missing O atom with N added, near the boundary of amorphous HfO2 on amorphous InGa3Zn2O8, 1.4 Å into the amorphous InGa3Zn2O8 from interface 1 | DFT (r2SCAN) (remark: one site in one model; includes a wider rearrangement of the stack; a lower state of another sort isn't counted; a lower structure may be missing; the passivant doesn't stay bonded at the defect; its depth differs with its charge; not checked against measurements) | ΔE_pass relative to N2 molecules, EF at mid-gap of a-InGa3Zn2O8 (negative = exothermic): 0.32 eV | E_reaction (passivation by NH3, −3/2 H2) at EF = E_midgap of a-InGa3Zn2O8, negative for exothermic: 1.31 eV